Calculated properties

Crystal & Symmetry & experimental value & Functional & Remark & Ratio of bulk to shear moduli (K/G) & Longitudinal speed of sound [km/s] & Speed of sound (transverse waves) [km/s] & Debye velocity [km/s] & Debye characteristic temperature [K] & Lower limit of lattice thermal conductivity [W m-1 K-1] \\
\hline
intermetallic Mg6PdSn & No. 123 & - & DFT-r2SCAN & metallic, and in good metals electrons carry most of the heat & 2.12 & 4.87 & 2.62 & 2.92 & 320 & 0.76 \\
Co6NiRh & P-6m2 & - & DFT-r2SCAN & metallic, and in good metals electrons carry most of the heat & 2.57 & 6.01 & 3.04 & 3.41 & 454 & 1.3 \\
intermetallic RuCuZn4 & No. 12 & - & DFT-r2SCAN & metallic, and in good metals electrons carry most of the heat & 2.79 & 4.91 & 2.42 & 2.72 & 342 & 0.97 \\
strontium metaniobate & No. 55 & - & DFT-r2SCAN & - & 2.27 & 6.28 & 3.31 & 3.70 & 464 & 1.3 \\
intermetallic BaRh2In5 & No. 71 & - & DFT-r2SCAN & metallic, and in good metals electrons carry most of the heat & 2.32 & 3.49 & 1.83 & 2.04 & 210 & 0.48 \\
Zn2Cr3O8 (zinc chromium oxide) & No. 2 & - & r2SCAN+U & - & 2.80 & 6.89 & 3.39 & 3.81 & 516 & 1.6 \\
palladium pyrophosphate & No. 12 & - & DFT-r2SCAN & - & 2.10 & 5.25 & 2.83 & 3.16 & 403 & 1.1 \\
Ti4GeC2As & No. 187 & - & DFT-r2SCAN & metallic, and in good metals electrons carry most of the heat & 1.50 & 7.56 & 4.49 & 4.97 & 624 & 1.6 \\
CdCl2-type nickel dichloride & - & - & r2SCAN+U+rVV10 & - & 1.72 & 3.92 & 2.24 & 2.49 & 274 & 0.64 \\
intermetallic Ti3Ga7 & No. 12 & - & DFT-r2SCAN & metallic, and in good metals electrons carry most of the heat & 1.70 & 5.46 & 3.13 & 3.48 & 416 & 1.1 \\
intermetallic WMnPd6 & No. 123 & - & DFT-r2SCAN & metallic, and in good metals electrons carry most of the heat & 2.16 & 5.06 & 2.71 & 3.02 & 366 & 0.96 \\
CaLaMnFeO6 & No. 7 & - & r2SCAN+U & - & 1.95 & 7.44 & 4.10 & 4.57 & 607 & 1.7 \\
ThNi2Al3 & P6/mmm & Debye temperature 566.6 K (Haucke compound, polycrystal, calorimetric, under 2% second phase, low-temperature calorimetry) & DFT-r2SCAN & metallic, and in good metals electrons carry most of the heat & 1.57 & 5.79 & 3.39 & 3.76 & 441 & 1.1 \\
intermetallic Fe2Pd7 & No. 69 & - & DFT-r2SCAN & metallic, and in good metals electrons carry most of the heat & 2.97 & 4.89 & 2.35 & 2.65 & 323 & 0.90 \\
Mg2RhGe (magnesium rhodium germanide) & No. 194 & - & DFT-r2SCAN & metallic, and in good metals electrons carry most of the heat & 1.69 & 5.66 & 3.26 & 3.62 & 416 & 1.0 \\
intermetallic ScPd5Ga2 & No. 139 & - & DFT-r2SCAN & metallic, and in good metals electrons carry most of the heat & 2.49 & 5.00 & 2.56 & 2.87 & 346 & 0.92 \\